Calculated properties

DFT (r2SCAN) gives the Ga<sub>Al</sub> defect (14-fold site) in ZrMn<sub>4</sub>Al<sub>8</sub> in I4/mmm, tetragonal (12.5% Ga-doped) a density of states within about 0.4 eV of the Fermi level of 0.551 states/eV per atom.

optB88-vdW gives CaPd2Ge2 in I4/mmm a density of states within about 0.4 eV of the Fermi level of 0.514 states/eV per atom.

LAK gives fcc copper a density of states within about 0.4 eV of the Fermi level of 0.307 states/eV per atom.

SCAN predicts that RuNiSi4 in P4/mmm has a density of states within about 0.4 eV of the Fermi level of 0.338 states/eV per atom.

AM05 predicts that the neutral V<sub>Hf</sub> defect in Hf<sub>2</sub>TaC<sub>3</sub> in P-3m1, trigonal (24 atoms per supercell) has a density of states within about 0.4 eV of the Fermi level of 0.283 states/eV per atom.

DFT (r2SCAN) predicts that TaWMo in Cmmm, orthorhombic has a density of states within about 0.4 eV of the Fermi level of 0.478 states/eV per atom and an energy of mixing from W2Mo and Ta2Mo in the Fmmm structure of -71.20 meV/atom.

rev-vdW-DF2 predicts that the B<sub>Ge</sub> defect (site 3 of 6) in Ge<sub>6</sub>SiC in P3m1, trigonal (1 of 24 replaced) has a density of states within about 0.4 eV of the Fermi level of 0.104 states/eV per atom.

SCAN gives the W<sub>Ti</sub> defect in ordered Zr<sub>0.5</sub>Ti<sub>0.5</sub>Si<sub>2</sub> in F222, orthorhombic (25% W-doped) a density of states within about 0.4 eV of the Fermi level of 0.269 states/eV per atom.